{"compound": "free-standing TiO2 in the rutile structure (P42/mnm, (100) slab, thickness = 3 cation layers)", "system": "nothing adsorbed on either face", "method": "HSE06 on r2SCAN+rVV10 geometries", "remark": "not checked against measurements; these methods wrongly put other TiO2 phases below rutile", "formation energy from the bulk rutile polymorph (P42/mnm) [meV per cation]": 498.6}